First-principles data

Task: estimate the r2SCAN result for the (110) surface plane of SnSe2 (stannic selenide) [I-42d] (film thickness 8.9 Å).
Answer: electron affinity 4.7 eV
Experiment gives SnSe2 (P-3m1) an electron affinity of 5.18 eV (n-type).